* Al3Zn2 in R-3m, no. 166: PBEsol DOS within ~0.2 eV of E_F 0.345 states/eV per atom, VRH shear modulus G 26.57 GPa, Young's modulus E in the Hill approximation 72.18 GPa, c11 124.3 GPa, c12 65.03 GPa, c13 66.86 GPa
* BiIn4Sb3 in I4mm, no. 107, P = 1.5 GPa: r2SCAN-L DOS within ~0.2 eV of E_F 0.290 states/eV per atom
* NiPtTaZn in I-4m2, no. 119: LDA DOS within ~0.2 eV of E_F 0.649 states/eV per atom, mean magnitude of the group velocity on the Fermi surface 3.004 10⁵ m/s
* CdCo2O3 in P3m1, no. 156: r2SCAN+rVV10 (remark: not the ground state) DOS within ~0.2 eV of E_F 0.493 states/eV per atom, spin polarisation of the electronic states near the Fermi level -93.30 %, maximum atom-resolved spin moment 2.520 Bohr magnetons
* Al3V2 in C2/m, no. 12, uniaxial [001] strain of +1%: LDA DOS within ~0.2 eV of E_F 0.421 states/eV per atom
* Al2AsIn2N2P in Pmm2, no. 25, +1% (100) biaxial strain: HSE06 DOS within ~0.2 eV of E_F 0.071 states/eV per atom, strain energy E_s 2.122 meV per atom, avg. in-plane stress (+ = tension) 1.914 GPa
* CGeSc2Ti in P4/mmm, no. 123: PBEsol DOS within ~0.2 eV of E_F 0.661 states/eV per atom, VRH shear modulus G 91.16 GPa, Young's modulus E in the Hill approximation 220.8 GPa, c11 275.5 GPa, c12 34.07 GPa, c13 53.46 GPa
* HfP3Y2 in P-3m1, no. 164: rev-vdW-DF2 DOS within ~0.2 eV of E_F 0.255 states/eV per atom